Calculated properties

According to SevenNet-l3i5 (machine-learned potential), AgPd6Pt (Fm-3m) has a longitudinal wave velocity of the polycrystalline aggregate of 4.323 km s⁻¹, a polycrystalline shear wave velocity of 1.999 km s⁻¹ and a θ_D from elastic constants of 267.8 K. At the MACE-MPA-0 (machine-learned potential) level, Co5Zr (F-43m) shows a longitudinal wave velocity of the polycrystalline aggregate of 5.710 km s⁻¹, a polycrystalline shear wave velocity of 2.823 km s⁻¹ and a θ_D from elastic constants of 403.5 K. According to PBEsol, CoMn2Ni3 (P2/m) (remark: not the ground state) has a longitudinal wave velocity of the polycrystalline aggregate of 5.924 km s⁻¹, a polycrystalline shear wave velocity of 3.392 km s⁻¹ and a θ_D from elastic constants of 508.5 K. At the SevenNet-l3i5 (machine-learned potential) level, BaLaO6Sn2 (Fm-3m) shows a longitudinal wave velocity of the polycrystalline aggregate of 5.944 km s⁻¹, a polycrystalline shear wave velocity of 3.343 km s⁻¹ and a θ_D from elastic constants of 450.6 K. According to PBEsol, ordered AlP0.6As0.4 (Imm2) has a longitudinal wave velocity of the polycrystalline aggregate of 6.875 km s⁻¹, a polycrystalline shear wave velocity of 3.840 km s⁻¹ and a θ_D from elastic constants of 458.4 K. At the PET-OMAD-S (machine-learned potential) level, Mg3Y (Pm-3m) shows a longitudinal wave velocity of the polycrystalline aggregate of 4.948 km s⁻¹, a polycrystalline shear wave velocity of 2.837 km s⁻¹ and a θ_D from elastic constants of 321.0 K. At the PBEsol level, PtZnZr (Cmcm) shows a longitudinal wave velocity of the polycrystalline aggregate of 4.563 km s⁻¹, a polycrystalline shear wave velocity of 2.170 km s⁻¹ and a θ_D from elastic constants of 282.5 K. According to PET-MAD-S 1.6 (machine-learned potential), AgPbSc (F-43m) has a longitudinal wave velocity of the polycrystalline aggregate of 3.570 km s⁻¹, a polycrystalline shear wave velocity of 1.832 km s⁻¹ and a θ_D from elastic constants of 212.0 K. According to PET-OMat-S (machine-learned potential), Cu7Ru (Fm-3m) has a longitudinal wave velocity of the polycrystalline aggregate of 4.858 km s⁻¹, a polycrystalline shear wave velocity of 2.282 km s⁻¹ and a θ_D from elastic constants of 332.1 K. At the PBEsol level, ordered MgZnSn0.5Ge0.5O4 (C2/m) shows a longitudinal wave velocity of the polycrystalline aggregate of 6.848 km s⁻¹, a polycrystalline shear wave velocity of 3.721 km s⁻¹ and a θ_D from elastic constants of 557.3 K. According to revPBE0+SOC, Ga2Al2PSbAs2 (Fmm2) has a longitudinal wave velocity of the polycrystalline aggregate of 5.468 km s⁻¹, a polycrystalline shear wave velocity of 3.193 km s⁻¹ and a θ_D from elastic constants of 365.8 K. According to PBEsol, Al3As4Ga2InSb2 (Cm) has a longitudinal wave velocity of the polycrystalline aggregate of 4.674 km s⁻¹, a polycrystalline shear wave velocity of 2.615 km s⁻¹ and a θ_D from elastic constants of 294.2 K. According to MACE-MPA-0 (machine-learned potential), Mn4NbPb (F-43m) has a longitudinal wave velocity of the polycrystalline aggregate of 4.632 km s⁻¹, a polycrystalline shear wave velocity of 2.119 km s⁻¹ and a θ_D from elastic constants of 296.0 K. At the PBEsol level, Al3AsSb2 (Pmm2) shows a longitudinal wave velocity of the polycrystalline aggregate of 4.967 km s⁻¹, a polycrystalline shear wave velocity of 2.786 km s⁻¹ and a θ_D from elastic constants of 307.9 K. At the PET-MAD-S 1.6 (machine-learned potential) level, CaF6Rb2Zn (Fm-3m) shows a longitudinal wave velocity of the polycrystalline aggregate of 5.093 km s⁻¹, a polycrystalline shear wave velocity of 2.763 km s⁻¹ and a θ_D from elastic constants of 367.6 K. At the PET-OMat-S (machine-learned potential) level, Ca4Pd (Pm-3m) shows a longitudinal wave velocity of the polycrystalline aggregate of 4.296 km s⁻¹, a polycrystalline shear wave velocity of 2.451 km s⁻¹ and a θ_D from elastic constants of 243.6 K. At the LDA level, ordered CsCaSb0.25P0.25As0.5 (I4mm) shows a longitudinal wave velocity of the polycrystalline aggregate of 3.151 km s⁻¹, a polycrystalline shear wave velocity of 1.696 km s⁻¹ and a θ_D from elastic constants of 171.7 K. At the PBEsol level, Cs4Na4Po3Te (I4mm) shows a longitudinal wave velocity of the polycrystalline aggregate of 2.297 km s⁻¹, a polycrystalline shear wave velocity of 1.238 km s⁻¹ and a θ_D from elastic constants of 119.3 K. At the EAM (force field) level, Ti3W5 (Im-3m) shows a longitudinal wave velocity of the polycrystalline aggregate of 5.305 km s⁻¹, a polycrystalline shear wave velocity of 2.859 km s⁻¹ and a θ_D from elastic constants of 373.7 K. According to PBEsol, Ge2Si2VW (Amm2) has a longitudinal wave velocity of the polycrystalline aggregate of 6.679 km s⁻¹, a polycrystalline shear wave velocity of 4.157 km s⁻¹ and a θ_D from elastic constants of 568.8 K. According to PBEsol, OPd2S (Fmmm) has a longitudinal wave velocity of the polycrystalline aggregate of 4.814 km s⁻¹, a polycrystalline shear wave velocity of 1.792 km s⁻¹ and a θ_D from elastic constants of 244.9 K. At the PBEsol level, ordered KLiTe0.25Se0.75 (Pm) shows a longitudinal wave velocity of the polycrystalline aggregate of 3.710 km s⁻¹, a polycrystalline shear wave velocity of 2.179 km s⁻¹ and a θ_D from elastic constants of 248.0 K. At the PBEsol level, Hf4Nb4ZnIn (Cmmm) shows a longitudinal wave velocity of the polycrystalline aggregate of 4.227 km s⁻¹, a polycrystalline shear wave velocity of 2.093 km s⁻¹ and a θ_D from elastic constants of 261.9 K. According to r2SCAN, AlAs2Ga2P (Cm) has a longitudinal wave velocity of the polycrystalline aggregate of 5.747 km s⁻¹, a polycrystalline shear wave velocity of 3.362 km s⁻¹ and a θ_D from elastic constants of 396.5 K.